Simulation summary

Task: estimate the r2SCAN meta-GGA result for orthorhombic NbW3C4 (Cmm2).
Answer: DOS within ~0.2 eV of E_F 0.352 states/eV per atom

Q: What does r²SCAN+SOC give for Cs2Zn2SnTe4 (C2/m)?
A: The cell volume per atom is 36.5 Å³/atom.

Q: What does SG4 give for Y2ZnAl (Immm)?
A: The cell volume per atom is 22.5 Å³/atom.

Task: estimate the HSE06 hybrid DFT result for rhombohedral V2ZrC2 (R-3m).
Answer: cell volume per atom 11.6 Å³/atom

Task: estimate the DFT (PBEsol) result for AgSbO3 (C2/m).
Answer: K_0 94 GPa

Q: What does DFT (PBEsol) give for SrAg4 (I4/mmm)?
A: The c-axis resistivity–mean free path product is 15.15 10⁻¹⁶ Ω m².

Q: What does r²SCAN+D3(BJ) give for hexagonal Ta4Sr2Ca3Ba3O18 (P-6)?
A: The enthalpy of formation is -3.28 eV per atom.

Q: What does r2SCAN meta-GGA give for Cs3RbAu2Bi2 (Pm)?
A: The density is 6.176 g/cm^3, the average nearest-neighbor distance is 3.203 Å, the cell parameter a is 6.720 Å, the lattice constant b is 7.439 Å, the unit-cell edge length c is 7.505 Å and the lattice angle β of the conventional cell is 111.8 degrees.

Task: estimate the DFT (PBEsol) result for cubic AuScBa2O6 (Fm-3m).
Answer: computed electronic band gap 1.42 eV

Q: What does vdW-DF-cx give for orthorhombic ordered HgSe0.2Te0.8 (Imm2)?
A: The cell volume per atom is 33.8 Å³/atom.

Task: estimate the rev-vdW-DF2 result for cubic IrKRbCsBr6 (F-43m).
Answer: cell volume per atom 34.5 Å³/atom

Task: estimate the HISS result for MgScSe2 (P4/mmm).
Answer: computed electronic band gap 0.00 eV